DFT results

When Hf<sub>2</sub>SrBaO<sub>6</sub> (P4/mmm) (-0.5% uniaxial strain along [001]) is calculated with SCAN (remark: doubtful), the hole effective mass (harmonic mean over directions) is 1.253 m_e. We ran GGA-PBEsol on VTaO<sub>5</sub> (P2<sub>1</sub>/m) (+1% uniaxial strain along [100]) and found that its hole effective mass (harmonic mean over directions) is 2.432 m_e, its strain energy per atom is 0.647 meV atom⁻¹ and its tension-positive uniaxial stress is 1.822 GPa. We ran GLLB-SC on Ga<sub>3</sub>PAsSb (Imm2) (+2.4% uniaxial strain along [001], other dimensions held) and found that its hole effective mass (harmonic mean over directions) is 0.087 m_e. When ordered SbCl<sub>1.5</sub>Br<sub>1.5</sub> (Pm) is calculated with DFT-LDA, the hole effective mass (harmonic mean over directions) is 1.906 m_e. We ran GGA-PBE on a sheet of SnS2 and found that its hole effective mass (harmonic mean over directions) is 0.457 m_e. When W4Se7S (Cm) (-2% biaxial strain in the (001) plane) is calculated with GGA-PBE, the hole effective mass (harmonic mean over directions) is 0.730 m_e. When LuGaO<sub>3</sub> (R3c) is calculated with mBJ (remark: doubtful), the hole effective mass (harmonic mean over directions) is 7.135 m_e. When PtHfS<sub>4</sub> (P2/m) (-0.8% biaxial strain in the (001) plane) is calculated with LDA (VWN) (remark: doubtful), the hole effective mass (harmonic mean over directions) is 0.564 m_e.